Within DD-PBE0 on HSE06 geometries, the Sr(Hf)–F(O) pair in polar orthorhombic hafnium oxide in Pca21 (charge 0, spin 1/2, on the O site with 3 Hf at a mean 2.10 Å, about C1 symmetry, nucleus: Hf with 7 O at 2.02 to 2.27 Å, 2.08 Å from the atom with the most spin) (remark: this charge is never the stable one; the electron may be partly the host's own) is found to have a net spin on the atom (in its Voronoi cell) of -0.013 electrons.

The Nb(Sn)–Ga(Sn) pair in tetragonal rutile tin dioxide (charge +1, spin 1/2, about Cs symmetry, nucleus: Sn with 6 O at 2.05 to 2.09 Å, 4.72 Å from the atom with the most spin, mean of 2 alike) was studied in PBEsol on HSE06 geometries, where its net spin on the atom (in its Voronoi cell) equals -0.001 electrons.

Within PBEsol on HSE06 geometries, the Se(Si)–N(Si) pair in Si (silicon) (charge 0, spin 1/2, about C3v symmetry, nucleus: Si with 4 Si at 2.35 to 2.41 Å, 5.91 Å from the atom with the most spin, mean of 6 alike) (remark: the cell is far too small for this state; sensitive to the k-mesh) is found to have a net spin on the atom (in its Voronoi cell) of 0.007 electrons.

The Nb(Zr)–Ga(Zr) pair in monoclinic zirconia in P21/c (charge -1, spin 1/2, about C1 symmetry, nucleus: Nb with 7 O at 1.99 to 2.28 Å, part of the defect and with the most spin) was studied in PBEsol on HSE06 geometries, where its net spin on the atom (in its Voronoi cell) equals 0.649 electrons.

Within PBEsol on HSE06 geometries, the Y(Zr)–Al(Zr) pair in HfZrO4 (HZO) in Pc (polar orthorhombic phase, Hf and Zr in alternate (001) planes, charge -1, spin 1/2, about C1 symmetry, nucleus: Hf with 7 O at 2.06 to 2.32 Å, 3.58 Å from the atom with the most spin) (remark: this charge is never the stable one) is found to have a net spin on the atom (in its Voronoi cell) of -0.001 electrons.

The Ge(Si)–Be(Si) pair in 4H-silicon carbide in P63mc (4H polytype, charge -1, spin 1/2, on the hexagonal site of Si and the hexagonal site of Si, about C1 symmetry, nucleus: Si with 4 C at 1.85 to 1.90 Å, 1.85 Å from the atom with the most spin, mean of 2 alike) was studied in r²SCAN on HSE06 geometries, where its net spin on the atom (in its Voronoi cell) equals 0.001 electrons.